DFT results

crystal, symmetry, method, result
zircon-type ScAsO4, I41/amd, r2SCAN+D4, calculated least direct gap 4.75 eV
AcGeN, C2/m, r2SCAN+rVV10, net magnetic moment 0.00 μB/atom
Bi2AuS3Cl, Cm, vdW-DF3-opt2, volume 29.4 Å³/atom
Sr₂IrSi₅, Amm2, "PET-MAD, harmonic (on a structure that the potential relaxed and DFT didn't)", "lowest optical phonon at Γ (negative if imaginary) by a learned potential 99 cm⁻¹; highest phonon at Γ without the LO shift by a learned potential 409 cm⁻¹; lowest phonon among the waves that double the cell (negative if imaginary) by a learned potential 48 cm⁻¹; most imaginary phonon (negative, or 0 if there is none) by a learned potential 0 cm⁻¹; top of the phonon spectrum by a learned potential 409 cm⁻¹; mean phonon frequency by a learned potential 202 cm⁻¹"
Tl₂Pd₃Se₄, Fmmm, r²SCAN, formation energy -0.44 eV/atom
ZrSiSe, P4/nmm, PBE, formation energy -1.09 eV/atom
ScCrRh₆C, F4̄3m, PBE, largest atomic moment 2.69 μB; magnetisation 0.19 T; size of the spin polarisation at Fermi level 20 %; lead of parallel spins over the best other order 167 meV per magnetic atom
ordered IrGe₀.₂₅Si₀.₇₅, Pm, r²SCAN, density 13.22 g/cm³; energy above competing phases 18 meV/atom; cohesive energy 6.42 eV/atom; states at Fermi level 0.46 per eV per atom